First-principles data

the RPA on a reaction (on r2SCAN's orbitals, with some energies from r2SCAN+rVV10) predicts that covellite copper(II) sulfide (remark: from its rivals) has a mean voltage with Li down to 0.05 V by the RPA of 2.06 V.

the RPA on a reaction (on r2SCAN's orbitals, with some energies from r2SCAN) gives Y2MoO6 (yttrium molybdenum oxide) (P42/mnm) (remark: from its rivals) a mean voltage with Li down to 0.05 V by the RPA of 1.62 V.

the RPA on a reaction (on r2SCAN's orbitals, with some energies from r2SCAN) gives Sc2MoO6 (P42/mnm) (remark: from its rivals) a mean voltage with Li down to 0.05 V by the RPA of 1.88 V.

the RPA on a reaction (on r2SCAN's orbitals, with some energies from r2SCAN) gives NiMn2S4 (nickel manganese sulfide) (Imma) (reaction: anode_Li) (remark: from its rivals) a mean voltage with Li down to 0.05 V by the RPA of 1.73 V.

the RPA on a reaction (on r2SCAN's orbitals, with some energies from r2SCAN) gives Cu4MnS4 (copper manganese sulfide) (P-43m) (reaction: anode_Li) (remark: from its rivals) a mean voltage with Li down to 0.05 V by the RPA of 1.56 V.

the RPA on a reaction (on r2SCAN's orbitals) predicts that spinel CuTi2S4 (Fd-3m) (reaction: anode_Li) has a mean voltage with Li down to 0.05 V by the RPA of 1.25 V.

the RPA on a reaction (on r2SCAN's orbitals) predicts that TiWP2 (titanium tungsten phosphide) (Imm2) has a mean voltage with Li down to 0.05 V by the RPA of 0.66 V.